Simulation summary

## CuAl2 [I4/mcm, no. 140], randomly placed Sb atoms on Al sites, 2.9 defects per 100 lattice sites, i.e. 4% of the Al sublattice, static lattice, directionally averaged
r2SCAN + Kubo-Greenwood on PBEsol geometries results
electrical resistivity in the T → 0 limit: 6.0 μΩ cm
specific residual resistivity of the defects ρ_0/c: 2.1 μΩ cm per % of sites

## S-doped GaAlAs2 (P-4m2, 3.12% of As sites substituted, 6.8×10²⁰ cm⁻³), ordered alloy, periodically repeated neutral dopants, lattice constants fixed at the undoped r2SCAN values, no SOC
r²SCAN results
remark: not checked against measurements
number of free electrons per dopant atom: 1

## wurtzite BeO, B incorporated on the Be sublattice next to B incorporated on the Be sublattice (B_Be–B_Be), most stable geometry for each charge state
r²SCAN results
remark: the pair may not be bound; not checked against measurements
lowest eigenvalue of the elastic dipole tensor in charge state +2, with the Fermi level at the VBM (positive for lattice expansion): -9.0 eV
intermediate principal value of the force dipole tensor (elastic dipole, positive for dilation of the crystal) in the +2 charge state, E_F at the valence band top: -8.8 eV
most positive principal value of the elastic dipole tensor for charge state +2, Fermi level pinned at the VBM (positive for an expansive defect): 3.5 eV

## α-cristobalite SiO2(101) slab with 4.9 single Si–OH groups per square nanometer of surface, reaction O-AlBr2* + H2O → O-AlBr(OH)* + HBr (co-reactant's ligand exchange; following O-H* + AlBr3 → O-AlBr2* + HBr; the grafted Al is bonded to one O and one OH of the surface), lateral cell size 1.63 nm²
rev-vdW-DF2//r2SCAN+rVV10 results
remark: r2SCAN+rVV10 missed its lab check on barriers; a higher saddle may lie on the way; a lower path may exist; the products lie above the transition state; the saddle covers only part of the step
transition-state energy above the adsorbed reactants: 1.13 eV
ΔE_TS (vs. separated reactants): 0.14 eV
overall energy barrier including desorption (largest rise from any state to a subsequent one): 1.55 eV

## aqueous Ge–H oxidation of germanium, modeled as a GeH(GeH3)2-H cluster, with Cl2 as the oxidant, oxidation in a single elementary step, 1 molar etchant, 3 more waters included explicitly
LC-ωPBE-D3(BJ)/SMD//B3LYP-D4 results
remark: this method missed its lab check; the change with temperature is unreliable; rough, as its top isn't a saddle; ωB97M-V's barriers for Ge and SiGe are far above those from measured etch rates
log10 of the reaction rate per bond in 1/s from the Eyring equation at 80 °C with 1 M etchant: 8.8

## amorphous oxide with a metal composition of In:Ga:Zn = 1:1:2, O atom (neighbours Zn at 1.91 Å (which has 3 O), Zn at 1.94 Å (4 O), Zn at 2.01 Å (4 O), Zn at 2.14 Å (4 O); 3.49 Å from the defect) at an O vacancy holding one H (charge 0; as H on metal; the missing O was bonded to 2 In and 2 Zn; nearest metals In at 2.0 Å, Zn at 2.1 Å, In at 2.2 Å, Zn at 2.2 Å and Zn at 3.5 Å)
HSE06 on r2SCAN geometries results
remark: a learned potential made the glass; this form is never the stable one in HSE06
s-orbital spin population in the atom's PAW sphere: 0.003 electrons
p-orbital spin population in the atom's PAW sphere: 0.032 electrons

## amorphous oxide with a metal composition of In:Ga:Zn = 5:1:6, Ga atom (neighbours O at 1.79, 1.84 and 1.89 Å; nearest metal Zn at 2.78 Å; 1.64 Å from the defect) with the most spin in its sphere at an O vacancy holding one H (charge 0; as H on metal; the missing O was bonded to 1 In, 1 Ga and 2 Zn; nearest metals Ga at 1.6 Å, In at 2.0 Å, Zn at 2.6 Å, Zn at 2.7 Å and Zn at 2.7 Å)
HSE06 on r2SCAN geometries results
remark: a learned potential made the glass; it may ionize in a larger cell; this form is never the stable one in HSE06
s-orbital spin population in the atom's PAW sphere: 0.063 electrons
p-orbital spin population in the atom's PAW sphere: 0.086 electrons
spin-up minus spin-down d occupation in the atom's PAW sphere: 0.011 electrons

## GaP, Mg incorporated on the Ga sublattice next to O incorporated on the P sublattice (Mg_Ga–O_P), charge -1, spin 1/2, about Cs symmetry, nucleus: P with 4 Ga at 2.36 to 2.38 Å, 2.38 Å from the atom with the most spin
HSE06 results
remark: the isotropic part lacks core polarization
³¹P HFC A_xx (principal value of smallest magnitude): 46.3 MHz
³¹P A-tensor principal component of second-largest magnitude: 49.4 MHz
³¹P HFC A_zz (principal value of largest magnitude): 80.8 MHz

## gas-phase proton-transfer reaction Ga(C2H5)(CH3O)2 + CH3OH → Ga(CH3O)3 + C2H6
PW6B95-D3(BJ)//ωB97X-D3(BJ) results
ΔH of reaction at 298 K: -57.8 kJ/mol

## Si, S at a substitutional site next to Zn at a substitutional site (S_Si–Zn_Si), charge +1, spin 1/2, about Cs symmetry, nucleus: Si with 4 Si at 2.35 to 2.36 Å, 3.81 Å from the atom with the most spin, mean of 2 alike, the lower in isotropic coupling's size of 2 such
DD-PBE0 on HSE06 geometries results
remark: probably depends on the cell's size; the isotropic part lacks core polarization
²⁹Si isotropic hyperfine coupling constant: -3.05 MHz
axial component b of the ²⁹Si hyperfine tensor (A∥ = a + 2b): -2.27 MHz

## gold (100) surface, bare before adsorption, with 11.9 × 10¹⁴ F atoms/cm² adsorbed, A = 1.34 nm² per surface cell
r2SCAN+rVV10 results
remark: a rebuilt layer, which a real surface needn't reach
number of cleaved back bonds in the supercell: 25

## Al-terminated RuAl(100) slab with H substituted at one Al site 5.8 Å below the surface, H sitting off-center within the vacancy, E_f of the vacancy included
BEEF-vdW on rescaled rev-vdW-DF2 geometries results
remark: the same calculation in rev-vdW-DF2 missed its lab check on pure metals
substitutional formation energy of H on the Al site relative to ½ H2(g) and bulk Al: 4.11 eV